{"compound": "two-atom system of uncharged Ba and Os in free space", "system": "lowest electronic state found, spin-unrestricted", "method": "scalar-relativistic CCSD(T)", "remark": "unlike r2SCAN's", "net number of unpaired spins (0.8 Å apart)": 2}
{"compound": "an isolated pair of neutral Ca and Cr atoms", "system": "lowest electronic state found, spin-unrestricted", "method": "scalar-relativistic r²SCAN", "remark": "spin-contaminated, so the true ground state's may differ", "net number of unpaired spins (1.1 Å apart)": 0.00, "net number of unpaired spins (1.2 Å apart)": 0.00, "net number of unpaired spins (1.3 Å apart)": 0.00, "net number of unpaired spins (1.4 Å apart)": 0.00, "net number of unpaired spins (1.5 Å apart)": 0.00, "net number of unpaired spins (1.8 Å apart)": 4}
{"compound": "two-atom system of uncharged H and Ca in free space", "system": "lowest electronic state found, spin-unrestricted", "method": "scalar-relativistic r²SCAN", "net number of unpaired spins (0.4 Å apart)": 1, "net number of unpaired spins (0.45 Å apart)": 1, "net number of unpaired spins (0.5 Å apart)": 1, "net number of unpaired spins (0.6 Å apart)": 1, "net number of unpaired spins (0.7 Å apart)": 1, "net number of unpaired spins (0.8 Å apart)": 1}
{"compound": "two-atom system of uncharged Ne and Ge in free space", "system": "lowest electronic state found, spin-unrestricted", "method": "scalar-relativistic r²SCAN", "net number of unpaired spins (1 Å apart)": 2, "net number of unpaired spins (1.1 Å apart)": 2, "net number of unpaired spins (1.2 Å apart)": 2, "net number of unpaired spins (1.3 Å apart)": 2, "net number of unpaired spins (1.4 Å apart)": 2, "net number of unpaired spins (1.5 Å apart)": 2}
{"compound": "an isolated pair of neutral As and Tc atoms", "system": "lowest electronic state found, spin-unrestricted", "method": "scalar-relativistic Hartree-Fock", "remark": "unlike r2SCAN's", "net number of unpaired spins (0.3 Å apart)": 2, "net number of unpaired spins (0.8 Å apart)": 2, "net number of unpaired spins (0.9 Å apart)": 2, "net number of unpaired spins (1 Å apart)": 2, "net number of unpaired spins (1.1 Å apart)": 2, "net number of unpaired spins (1.2 Å apart)": 2}
{"compound": "two-atom system of uncharged Ir and Pb in free space", "system": "lowest electronic state found, spin-unrestricted", "method": "scalar-relativistic PBE0", "remark": "unlike r2SCAN's", "net number of unpaired spins (0.45 Å apart)": 3}
{"compound": "two-atom system of uncharged Nb and Rh in free space", "system": "lowest electronic state found, spin-unrestricted", "method": "scalar-relativistic LDA", "remark": "unlike r2SCAN's", "net number of unpaired spins (0.4 Å apart)": 0.00, "net number of unpaired spins (0.45 Å apart)": 2, "net number of unpaired spins (0.5 Å apart)": 2}
{"compound": "an isolated pair of neutral S and Sc atoms", "system": "lowest electronic state found, spin-unrestricted", "method": "scalar-relativistic r²SCAN", "net number of unpaired spins (1.6 Å apart)": 1, "net number of unpaired spins (1.8 Å apart)": 1, "net number of unpaired spins (2 Å apart)": 1}
{"compound": "an isolated pair of neutral Te and Cs atoms", "system": "lowest electronic state found, spin-unrestricted", "method": "scalar-relativistic r²SCAN", "net number of unpaired spins (1 Å apart)": 1, "net number of unpaired spins (1.1 Å apart)": 1, "net number of unpaired spins (1.2 Å apart)": 1, "net number of unpaired spins (1.3 Å apart)": 1, "net number of unpaired spins (1.4 Å apart)": 1, "net number of unpaired spins (1.5 Å apart)": 1}
{"compound": "two-atom system of uncharged Co and La in free space", "system": "lowest electronic state found, spin-unrestricted", "method": "scalar-relativistic PBE0", "remark": "unlike r2SCAN's", "net number of unpaired spins (0.6 Å apart)": 2}
{"compound": "Ge + Ge system (two neutral atoms in free space)", "system": "lowest electronic state found, spin-unrestricted", "method": "scalar-relativistic r²SCAN", "net number of unpaired spins (1.2 Å apart)": 0.00, "net number of unpaired spins (1.3 Å apart)": 0.00, "net number of unpaired spins (1.4 Å apart)": 0.00, "net number of unpaired spins (1.5 Å apart)": 0.00, "net number of unpaired spins (1.6 Å apart)": 0.00, "net number of unpaired spins (1.8 Å apart)": 2}
{"compound": "two-atom system of uncharged Co and Hg in free space", "system": "lowest electronic state found, spin-unrestricted", "method": "scalar-relativistic r²SCAN", "net number of unpaired spins (0.35 Å apart)": 1, "net number of unpaired spins (0.4 Å apart)": 1, "net number of unpaired spins (0.45 Å apart)": 1, "net number of unpaired spins (0.5 Å apart)": 1, "net number of unpaired spins (0.6 Å apart)": 1, "net number of unpaired spins (0.7 Å apart)": 1}